- Ge₂SSe in Pmc2₁, orthorhombic, free-standing 2D crystal, 3 layers: rVV10 (remark: doubtful) EA 3.58 eV
- monoclinic Cu₂S₃Sn, (010) face, 17.1 Å film: HSE06 EA 4.74 eV